Simulation summary

Within r²SCAN molecular dynamics, the recoil ejection of GeH from the surface of H-terminated Si₀.₅Ge₀.₅(100)-(2×1) (one H per dimer atom) (kick 25° from the outward normal at a random open azimuth to the group GeH as a whole, which has 2 Ge-Ge and 1 Ge-Si bonds to the surface and whose Ge lies 1.45 Å below the highest atom, 1.22 nm² cell at 0 K, one trajectory after a recoil of 8.49 eV) is found to have a F_restoring on GeH at t = 156.62 fs of 0.25 eV/Å and a F_restoring on GeH at t = 196.4 fs of 0.14 eV/Å.